Computed values

Formula & Symmetry & Functional & High-frequency dielectric constant ε$_{∞}$ (r2SCAN) \\
\hline
MgZnO2 & P3121 & r²SCAN & 3.78 \\
CsScW2O8 & P-3m1 & r²SCAN & 2.84 \\
Li$_{2}$CdCl$_{4}$ & Imma, #74 & r²SCAN & 2.91 \\
MgMo$_{2}$O$_{7}$ & P2$_{1}$, #4 & r²SCAN & 2.81 \\
CaSbO$_{2}$I & P2$_{1}$/m, #11 & r²SCAN & 4.43 \\
BaMg$_{2}$(SO$_{4}$)$_{3}$ & R$\bar{3}$c, #167 & r²SCAN & 2.41 \\
RbBr$_{2}$F & P6$_{3}$/mmc, #194 & r²SCAN & 2.94 \\
MoS3Cl & C2 & r²SCAN & 9.85 \\